## amorphous SiO2 with 4.1 OH/nm², trimethoxy(propyl)silane adsorbed, surface cell area 1.45 nm², p = 10 Pa
transition-state theory on optB88-vdW//r2SCAN+rVV10 results
remark: not checked against measurements; one patch of a glass that a learned potential made; the slab has a lower form
log10 θeq of the intact molecule at 250 °C, neglecting reactions: -0.9

## monoclinic HfO2(-111) chlorinated to 2.3 Cl/nm² at terminal sites and 6.9 Cl/nm² at bridging sites, (dimethylamino)trimethylsilane adsorbed, surface cell area 1.31 nm², p = 10 Pa
transition-state theory on optB88-vdW//r2SCAN+rVV10 results
remark: not checked against measurements; includes the strain of a crowded layer
log10 θeq of the intact molecule at 250 °C, neglecting reactions: -7.7

## clean W(110), (cyclopentadienyl)tris(dimethylamido)hafnium adsorbed on a full inhibitor layer of benzotriazole (bound by benzotriazole → C6H5N3*; 2.0 per nm²), surface cell area 1.48 nm², p = 10 Pa
transition-state theory on optB88-vdW//r2SCAN+rVV10 results
remark: not checked against measurements; the adsorbed precursor has a lower state, perhaps behind a barrier; with estimated vibrations
log10 θeq of the intact molecule at 250 °C, neglecting reactions: -3.2

## β-Si3N4(0001) with 6.0 OH and 6.0 NH per nm², carrying the product of O-H* + MoCl5 → O-MoCl4* + HCl, H2 adsorbed, surface cell area 1.50 nm², p = 10 Pa
transition-state theory on HSE06-D3(BJ)//r2SCAN+rVV10 results
remark: not checked against measurements; the precursor's own reaction is doubtful; the slab has a lower form
log10 θeq of the intact molecule at 250 °C, neglecting reactions: -6.8

## amorphous Al2O3 with 7.2 OH/nm², tetrakis(dimethylamido)hafnium adsorbed on a full inhibitor layer of acetylacetone (enol) (bound by Hacac + OH* → C5H7O2* + H2O; 3.6 per nm²), less one molecule per cell,, surface cell area 1.11 nm², p = 10 Pa
transition-state theory on rev-vdW-DF2//r2SCAN+rVV10 results
remark: not checked against measurements; one patch of a glass that a learned potential made; the slab has a lower form; with estimated vibrations
log10 θeq of the intact molecule at 250 °C, neglecting reactions: -10.2

## clean Cu(111), tetrakis(dimethylamido)hafnium adsorbed on a full inhibitor layer of butylphosphonic acid (bound by BuPO3H2 → PC4H10O3* + ½ H2; 5.4 per nm²), surface cell area 1.48 nm², p = 10 Pa
transition-state theory on optB88-vdW//r2SCAN+rVV10 results
remark: not checked against measurements; with estimated vibrations
log10 θeq of the intact molecule at 250 °C, neglecting reactions: -8.9

## bare TiN(100), bis(ethylcyclopentadienyl)ruthenium adsorbed, 1.16 nm² cell, gas at 10 Pa
transition-state theory on rev-vdW-DF2//r2SCAN+rVV10 results
remark: not checked against measurements; its electronic state is in doubt
log10 θeq of the intact molecule at 250 °C, neglecting reactions: -6.3

## bare Ru(0001), tricarbonyl(trimethylenemethane)ruthenium adsorbed on a full inhibitor layer of trimethylamine (bound by NMe3 → C3H8N* + ½ H2; 3.2 per nm²), 1.57 nm² cell, gas at 10 Pa
transition-state theory on optB88-vdW//r2SCAN+rVV10 results
remark: not checked against measurements; it binds more strongly between the inhibitors; rates may be too high at low temperature; with estimated vibrations
log10 θeq of the intact molecule at 250 °C, neglecting reactions: -6.8